Calculated properties

compound, space group, case, functional, remark, result
Ge2As2Te5, P-3m1, "V(Te) defect, Wyckoff 2d, x = 1/3, y = 2/3, z = 0.41", r2SCAN+rVV10 with HSE06 band edges, further charges may be stable, number of unpaired electrons in the +2 charge state 0.00; number of unpaired electrons in the +1 charge state 1; number of unpaired electrons in the 0 charge state 0.00
Mg6SnO8, Fm-3m, "N on O's site, site 24e at 0.24 0 0", r2SCAN with HSE06 band edges, "The perfect crystal gains by a distortion that a defect or a carrier set off in another calculation, so it is probably unstable at 0 K, and these numbers are for the undistorted form", number of unpaired electrons in the +2 charge state 3; number of unpaired electrons in the +1 charge state 2; number of unpaired electrons in the 0 charge state 1; number of unpaired electrons in the -1 charge state 0.00
Ba3SrO4, Cmmm, "Ba vacancy, site 2a at 0 0 0", r2SCAN with HSE06 band edges, further charges may be stable, number of unpaired electrons in the -1 charge state 1; number of unpaired electrons in the -2 charge state 0.00
Na2Ga2GeO6, C2/m, Al(Ge) defect, r2SCAN with HSE06 band edges, further charges may be stable, number of unpaired electrons in the 0 charge state 1; number of unpaired electrons in the -1 charge state 0.00
zinkosite (zinc sulphate), -, O(i) defect, r2SCAN with HSE06 band edges, "By its imaginary polar vibration the perfect crystal would distort at 0 K, and these numbers are for the undistorted form", number of unpaired electrons in the +2 charge state 0.00; number of unpaired electrons in the +1 charge state 1; number of unpaired electrons in the 0 charge state 0.00; number of unpaired electrons in the -2 charge state 0.00
Mg2Si2AsP3, C2, Li(Mg) defect, r2SCAN with HSE06 band edges, -, number of unpaired electrons in the 0 charge state 1; number of unpaired electrons in the -1 charge state 0.00
TlRe3Se4Cl2, P-1, "Se vacancy, site 2i at 0.46 0.86 0.9", r2SCAN+rVV10 with HSE06 band edges, -, number of unpaired electrons in the +1 charge state 1; number of unpaired electrons in the 0 charge state 0.00
ScAsS3, Pnma, Ni on Sc's site, r2SCAN+rVV10 with HSE06 band edges, -, number of unpaired electrons in the +1 charge state 0.00; number of unpaired electrons in the 0 charge state 1; number of unpaired electrons in the -1 charge state 2